Simulation summary

r2SCAN predicts that Tl2ReCl2Br4 in C2/m (remark: not the ground state; doubtful) has a hole eff. mass (directional harmonic avg.) of 1.988 mₑ.